Calculated properties

Mo2Al [P-3m1]; r²SCAN; interband contribution to ε_2 at 0.5 eV 30; interband contribution to ε_2 at 0.75 eV 18; interband contribution to ε_2 at 1 eV 18; interband contribution to ε_2 at 1.25 eV 22; interband contribution to ε_2 at 1.5 eV 19; interband contribution to ε_2 at 2 eV 23
ScPd14Ga [P4/mmm, #123]; r²SCAN; interband contribution to ε_2 at 3 eV 12; interband contribution to ε_2 at 5 eV 6.0
ordered W0.75Mo0.25 [P2/m, #10]; r²SCAN; interband contribution to ε_2 at 3 eV 22; interband contribution to ε_2 at 5 eV 24
TaCoNiRh [Pmmm, #47]; r²SCAN; interband contribution to ε_2 at 0.5 eV 20; interband contribution to ε_2 at 0.75 eV 22; interband contribution to ε_2 at 1 eV 23; interband contribution to ε_2 at 1.25 eV 28; interband contribution to ε_2 at 1.5 eV 33; interband contribution to ε_2 at 2 eV 51
ZrAsSe [Immm, #71]; r²SCAN; interband contribution to ε_2 at 0.5 eV 30; interband contribution to ε_2 at 0.75 eV 14; interband contribution to ε_2 at 1 eV 9.7; interband contribution to ε_2 at 1.25 eV 9.6; interband contribution to ε_2 at 1.5 eV 13; interband contribution to ε_2 at 2 eV 14
Cu6Zn2Si [C2/m, #12]; r²SCAN; interband contribution to ε_2 at 0.5 eV 87; interband contribution to ε_2 at 0.75 eV 40; interband contribution to ε_2 at 1 eV 30; interband contribution to ε_2 at 1.25 eV 17; interband contribution to ε_2 at 1.5 eV 10; interband contribution to ε_2 at 2 eV 9.8
Mo12PtGe3 [Pmmm, #47]; r²SCAN; interband contribution to ε_2 at 0.5 eV 110; interband contribution to ε_2 at 0.75 eV 65; interband contribution to ε_2 at 1 eV 50; interband contribution to ε_2 at 1.25 eV 43; interband contribution to ε_2 at 1.5 eV 45; interband contribution to ε_2 at 2 eV 37
Au2AgSb [Pmc2_1, #26]; r²SCAN; interband contribution to ε_2 at 0.5 eV 107; interband contribution to ε_2 at 0.75 eV 75; interband contribution to ε_2 at 1 eV 46; interband contribution to ε_2 at 1.25 eV 36; interband contribution to ε_2 at 1.5 eV 28; interband contribution to ε_2 at 2 eV 17
Ti2AlC [R3m, #160]; r²SCAN; interband contribution to ε_2 at 0.5 eV 52; interband contribution to ε_2 at 0.75 eV 35; interband contribution to ε_2 at 1 eV 27; interband contribution to ε_2 at 1.25 eV 20; interband contribution to ε_2 at 1.5 eV 18; interband contribution to ε_2 at 2 eV 16
Bi (bismuth) [Pmmn, #59]; r2SCAN+rVV10; interband contribution to ε_2 at 3 eV 5.3; interband contribution to ε_2 at 5 eV 2.3
Mg2Al5 [C2/c, #15]; r²SCAN; interband contribution to ε_2 at 3 eV 5.0; interband contribution to ε_2 at 5 eV 1.1
Ag3Au5 [Cmmm, #65]; r²SCAN; interband contribution to ε_2 at 0.5 eV 44; interband contribution to ε_2 at 0.75 eV 18; interband contribution to ε_2 at 1 eV 9.8; interband contribution to ε_2 at 1.25 eV 4.8; interband contribution to ε_2 at 1.5 eV 2.9; interband contribution to ε_2 at 2 eV 1.3